DFT results

[LAK on r2SCAN geometries] amorphous mixed oxide of indium, gallium and zinc in the atomic proportions 1:3:2, O atom (bonded to 2 Ga and 1 Zn; 3.71 Å from the defect) at an O vacancy with one H 2.2 Å away (charge -1; as H on metal; the missing O was bonded to 3 Ga; the metals nearest to the vacant site are Ga at 1.6 Å, Ga at 1.6 Å, Ga at 2.5 Å, Ga at 3.2 Å and Ga at 3.3 Å) (remark: such values missed their lab check; a learned potential made the glass; metals trap two of the electrons, and in HSE06 such forms are almost never as stable as charge +1): quadrupole coupling C_Q of ¹⁷O = 5.47 MHz
[HSE06 on r2SCAN geometries] gallium zinc oxide (amorphous, 5 Ga per 1 Zn), O atom (bonded to 2 Ga and 1 Zn; 2.79 Å from the defect) at an O vacancy (charge 0; the missing O was bonded to 3 Ga and 1 Zn; nearest metals Ga at 1.4 Å, Ga at 1.8 Å, Zn at 2.6 Å, Ga at 2.8 Å and Ga at 3.5 Å) (remark: such values missed their lab check; a learned potential made the glass; includes a lasting rearrangement of the glass): quadrupole coupling C_Q of ¹⁷O = 5.99 MHz
[HSE06 on r2SCAN geometries] amorphous mixed oxide of indium, gallium and zinc in the atomic proportions 1:4:1, O atom (bonded to 1 In and 2 Ga; 3.84 Å from the defect) at an O vacancy (charge 0; the missing O was bonded to 3 Ga; nearest metals Ga at 1.5 Å, Ga at 1.7 Å, Ga at 2.5 Å, Ga at 3.3 Å and Ga at 3.5 Å) (remark: such values missed their lab check; a learned potential made the glass): quadrupole coupling C_Q of ¹⁷O = 3.42 MHz
[HSE06 on r2SCAN geometries] non-crystalline In2O3, O atom (bonded to 4 In; 2.83 Å from the defect) at an O vacancy (charge 0; the missing O was bonded to 4 In; nearest metals In at 2.0 Å, In at 2.1 Å, In at 2.3 Å, In at 2.8 Å and In at 3.4 Å) (remark: such values missed their lab check; a learned potential made the glass; the structure isn't a minimum in HSE06; it may ionize in a larger cell): quadrupole coupling C_Q of ¹⁷O = 3.32 MHz
[LAK on r2SCAN geometries] indium zinc oxide (amorphous, 1 In per 2 Zn), O atom (bonded to 4 Zn; 2.88 Å from the defect) at interstitial H (charge -1; as a hydroxyl; nearest metals Zn at 2.7 Å, In at 2.7 Å, Zn at 2.8 Å, Zn at 3.1 Å and Zn at 3.1 Å) (remark: such values missed their lab check; a learned potential made the glass; it may ionize in a larger cell; metals trap two of the electrons, and in HSE06 such forms are almost never as stable as charge +1; includes a lasting rearrangement of the glass): quadrupole coupling C_Q of ¹⁷O = -3.57 MHz
[r2SCAN] gallium zinc oxide (amorphous, 1 Ga per 5 Zn), O atom (bonded to 1 Ga and 2 Zn at 1.82 to 1.89 Å), defect-free, melt-quenched sample 6 (remark: such values missed their lab check; a learned potential made the glass): quadrupole coupling C_Q of ¹⁷O = 3.40 MHz, field-gradient asymmetry η = 0.61
[r2SCAN] indium gallium oxide (amorphous, 2 In per 1 Ga), O atom (bonded to 3 In and 1 Ga; 3.14 Å from the defect) at two interstitial H from a split H2 (charge 0; as one H on metal and a hydroxyl; the metals nearest to either H are In at 1.8 Å, Ga at 2.6 Å, In at 2.7 Å, In at 2.7 Å and In at 2.8 Å) (remark: such values missed their lab check; a learned potential made the glass): quadrupole coupling C_Q of ¹⁷O = -2.06 MHz, field-gradient asymmetry η = 0.81
[r2SCAN] amorphous In-Ga oxide (In:Ga = 1:2), O atom (bonded to 3 Ga; 3.51 Å from the defect) at interstitial H (charge -1; as H on metal; nearest metals Ga at 1.5 Å, Ga at 2.5 Å, Ga at 3.0 Å, Ga at 3.1 Å and Ga at 3.3 Å) (remark: such values missed their lab check; a learned potential made the glass; usually not the lowest form at this charge): quadrupole coupling C_Q of ¹⁷O = 5.60 MHz, field-gradient asymmetry η = 0.23
[r2SCAN] amorphous In-Ga-Zn oxide (In:Ga:Zn = 3:2:1), O atom (bonded to 3 In; 3.17 Å from the defect) at an O vacancy holding one H (charge +1; as H on metal; the missing O was bonded to 3 In and 1 Ga; nearest metals In at 2.1 Å, In at 2.3 Å, In at 2.3 Å, Ga at 2.4 Å and Ga at 3.7 Å) (remark: such values missed their lab check; a learned potential made the glass): quadrupole coupling C_Q of ¹⁷O = 4.58 MHz, field-gradient asymmetry η = 0.52
[LAK on r2SCAN geometries] amorphous mixed oxide of indium, gallium and zinc in the atomic proportions 10:1:1, O atom (bonded to 2 In and 2 Zn; 3.53 Å from the defect) at an O vacancy with one H 2.1 Å away (charge -1; as H on metal; the missing O was bonded to 3 In and 1 Zn; the metals nearest to the vacant site are In at 1.6 Å, In at 1.8 Å, Zn at 2.4 Å, In at 2.8 Å and In at 3.5 Å) (remark: such values missed their lab check; a learned potential made the glass; it may ionize in a larger cell; metals trap two of the electrons, and in HSE06 such forms are almost never as stable as charge +1): quadrupole coupling C_Q of ¹⁷O = 1.10 MHz
[HSE06 on r2SCAN geometries] gallium zinc oxide (amorphous, 2 Ga per 1 Zn), O atom (bonded to 2 Ga and 1 Zn; 3.13 Å from the defect) (the higher in coupling of 2 such) at an O vacancy holding two H (charge +2; as one H on metal and a hydroxyl; the missing O was bonded to 2 Ga and 2 Zn; nearest metals Ga at 1.9 Å, Zn at 1.9 Å, Ga at 2.4 Å, Zn at 2.5 Å and Zn at 3.3 Å) (remark: such values missed their lab check; a learned potential made the glass): quadrupole coupling C_Q of ¹⁷O = 5.17 MHz
[HSE06 on r2SCAN geometries] amorphous mixed oxide of indium, gallium and zinc in the atomic proportions 2:3:1, O atom (bonded to 2 In and 1 Ga; 3.39 Å from the defect) at an O vacancy with one H 5.5 Å away (charge +1; as H on metal; the missing O was bonded to 1 In and 2 Ga; the metals nearest to the vacant site are Ga at 1.8 Å, Ga at 2.1 Å, In at 2.3 Å, Ga at 2.8 Å and Ga at 3.3 Å) (remark: such values missed their lab check; a learned potential made the glass): quadrupole coupling C_Q of ¹⁷O = 4.93 MHz